- As₂Ba₂Cd (space group Pmmn, No. 59): DD-RSH-CAM with spin-orbit coupling calculated E_gap 1.02 eV
- AlF₆HSr₂ (space group Pnma, No. 62): r2SCAN+rVV10 calculated E_gap 5.20 eV
- potassium cadmium trifluoride (KCdF₃) (space group Pnma, No. 62): r2SCAN+rVV10 calculated E_gap 4.70 eV
- orthorhombic strontium digermanide: HSE calculated E_gap 0.73 eV
- BiNb5O15 (space group P-1): r²SCAN calculated E_gap 1.11 eV
- normal spinel Mg2TiO4 (space group Fd-3m): HSE calculated E_gap 6.40 eV
- Lu₆Te₁₅Y₄ (space group C2/m, No. 12): HSE calculated E_gap 1.13 eV
- Be₂CaCdF₈ (space group I-4m2, No. 119): HSE calculated E_gap 8.31 eV